Calculated properties

monoclinic BaMn<sub>2</sub>O<sub>4</sub> in No. 11, at a temperature of 600 K
functional: r2SCAN+U
lattice thermal conductivity (a): 5.6 W/(m K)
lattice thermal conductivity (b): 1.9 W/(m K)
lattice thermal conductivity (c): 1.9 W/(m K)

TmAl3(BO3)4 in R32
functional: DFT (r2SCAN)
rms displacement at 298 K (O, c): 0.079 Å
rms displacement at 298 K (O, perpendicular to c): 0.067 Å

monoclinic Ca<sub>2</sub>V<sub>2</sub>O<sub>7</sub>(O<sub>2</sub>) in No. 15
functional: DFT (r2SCAN)
highest mode slope: -0.1 cm-1/GPa
highest mode Gruneisen parameter: 0.00
least Gruneisen parameter of modes from 50 cm-1: -3.2
bulk modulus: 42 GPa

CrVO4-type InPO<sub>4</sub> in No. 63, at a temperature of 300 K
functional: DFT (r2SCAN)
cubic forces at classical thermal displacements percent of harmonic: 12
four phonon percent of heat carrying phonons scattering: 6
tunnelling percent of conductivity: 2